Compound, Symmetry, Theory, Formation energy per atom [eV per atom]
Cs2LiAsO4, Cmc21, r2SCAN, -1.94
Nb7VSi8O32, Cm, r2SCAN, -2.81
YIn(BO3)2, R-3, r2SCAN, -2.82
GeSiTe3, P21/c, r2SCAN+rVV10, -0.02
InGa2As3, Cc, r2SCAN+rVV10, -0.40
Ca3Ag2Al7, R-3m, r2SCAN, -0.34
W7MoSe16, P-6m2, r2SCAN+rVV10, -0.63
GdMg2Rh, Cmcm, r2SCAN, -0.45
Tb5NiPb3, P63/mcm, r2SCAN, -0.68
CoIn8Ga7Sb16, I-42m, r2SCANh, -0.22
Nb3Te2, C2/m, r2SCAN+rVV10, -0.33
Ag4CdGe2S7, Cc, HSE06, -0.39
SrCuBi, P63/mmc, PBEsol, -0.54
BaCu, R-3m, rev-vdW-DF2, -0.10
antiperovskite Dy3InN, -, r2SCAN, -1.20
GePN3, P21, r2SCAN+rVV10, -0.33